Calculations on the (010) surface of ZrPdIn2 (Cmcm) (10.4 Å film) with HSE06 (remark: doubtful: it includes the strain energy of another functional's geometry) yield a surface energy per unit area of 1.19 J/m2.